DFT results

| crystal | system | method | remark | shortest H-Hf bond length between adsorbate and surface [Å] | shortest O-H···N hydrogen bond length, from surface H to acceptor N [Å] | largest Δr(Ta–N) upon adsorption [Å] |
|---|---|---|---|---|---|---|
| Ta(NtBu)(NEt2)3 adsorbed on hydroxylated monoclinic HfO2(-111), with 2.3 terminal OH and 2.3 bridging OH per nm² | coverage 0.57 per nm², intact | r²SCAN+rVV10 | at best metastable, as a reacted form is lower in r2SCAN+rVV10 | 2.61 | 2.26 | 0.018 |